Computed values

compound; symmetry; method; net magnetic moment [μB/atom]
C1 Os1 V2; P63/mmc; DFT-r2SCAN; 0.00